compound  space group  case  theory  remark  result
(010)-oriented RuCoNi surface  Pmm2, orthorhombic  12.5 Å thick film  DFT-PBEsol  -  mean nearest-neighbor separation 2.431 Å; film thickness measured between the outermost atomic centers 10.65 Å; shortest interatomic contact 2.373 Å
Sc5Si3  P6_3/mcm, hexagonal  Sc-site Rh (8-fold site), 1 out of 20  DFT-PBEsol  -  length of lattice vector a 7.792 Å; length of lattice vector c 5.645 Å; average bond length at the dopant site (8 nearest neighbors) 2.659 Å; ΔV/V (per-atom volumes) -2.699 %
elpasolite K2NaCrF6  -  Cr-site Sn, 1 out of 4  DFT-r2SCAN  -  total magnetization of the cell 10 μ_B; highest spin moment of any atom 2.547 μ_B
Sr6N2OF3  C2/m, monoclinic  neutral Cu interstitial, relative to the pure elements, supercell of 36 atoms  DFT-HSE06  doubtful: it includes the strain energy of another functional's geometry  formation enthalpy 1.92 eV
SnGe4Se3Te2  Cm, monoclinic  -  AM05  -  calculated largest spacing between adjacent energy levels near the Fermi level 0.354 eV; calculated highest occupied to lowest unoccupied eigenvalue gap 0.354 eV
CdI2-type NiO2  -  Ni-site Zn, x_Zn = 16.7%  optB88-vdW  -  total magnetization of the cell 2 μ_B; highest spin moment of any atom 0.222 μ_B
(111)-oriented AuAg3In8 surface  Pm-3m, cubic  3.8 Å thick film  r2SCAN+SOC  doubtful: it includes the strain energy of another functional's geometry  surface energy γ 0.56 J m-2
In4GaP4Sb  Cm, monoclinic  P-site O (site 2 of 4), 1 out of 12  DFT-r2SCAN  -  calculated highest occupied to lowest unoccupied eigenvalue gap 0.000 eV
NaSrTa2O6  Cmmm, orthorhombic  neutral O vacancy defect (site 1 of 3), 30-atom simulation cell  DFT-r2SCAN  -  average nearest-neighbor outward relaxation at the defect site -0.047 Å; largest displacement magnitude among host-lattice atoms 0.066 Å
(010)-oriented ScGaN2 surface  Cm, monoclinic  5.1 Å thick film  DFT-PBEsol  -  VBM depth below vacuum 4.37 eV
Cr3Si-type Ti3Pt  -  Pt-site Be, 1 out of 8  SevenNet-0 (machine-learned potential)  -  energy of substitution 2.59 eV
(11-20)-oriented Sc2GeTe surface  P6_3/mmc, hexagonal  4.0 Å thick film  DFT-r2SCAN  -  electron affinity χ 4.46 eV